wurtzite aluminum nitride (P6_3mc), zirconium–zirconium defect pair (Zr_Al–Zr_Al), charge -1, spin 1/2, about Cs symmetry, nucleus: N with 3 Al at 1.83 to 1.87 Å and 1 Zr at 2.12 Å, 2.12 Å from the atom with the most spin, mean of 2 alike; r²SCAN on HSE06 geometries (remark: in a test radical the isotropic part was over 25% off the all-electron value); isotropic part of the nitrogen-14 hyperfine tensor 2.56 MHz; ¹⁴N anisotropic hyperfine constant b (A∥ = a + 2b) 1.18 MHz